Simulation summary

## indium gallium oxide (amorphous, 1 In per 1 Ga), O atom (neighbours Ga at 1.80 Å (which has 4 O), In at 2.05 Å (5 O), In at 2.21 Å (6 O)), defect-free, quenched sample 8
r2SCAN ΔSCF results
remark: not checked against measurements; a learned potential made the glass
O 1s core-level binding energy shift relative to the O average in the defect-free film: -0.01 eV